r2SCAN+rVV10 run on monolayer α-In2Se3-type In2SSe2 whose planes run S, In, Se, In, Se from the bottom, the polar form is the one with its fourfold metal below, uniform polarization reversal at fixed lattice, starting with the fourfold metal below and sixfold above, s is the path length over all atoms (remark: not checked against measurements) finished: electrostatic potential step at s = 0.38 Å (vacuum above minus below) = -1.25 V, electrostatic potential step at s = 0.77 Å (vacuum above minus below) = -1.16 V, electrostatic potential step at s = 1.15 Å (vacuum above minus below) = -1.01 V, electrostatic potential step at s = 1.54 Å (vacuum above minus below) = -0.77 V, electrostatic potential step at s = 1.92 Å (vacuum above minus below) = -0.45 V, electrostatic potential step at s = 2.3 Å (vacuum above minus below) = -0.10 V